Calculated properties

trigonal Zr2SSeTe2 [P3m1], at 1.5 GPa by DFT-LDA => lowest optical phonon frequency at Γ (imaginary shown as negative) 35.37 cm^-1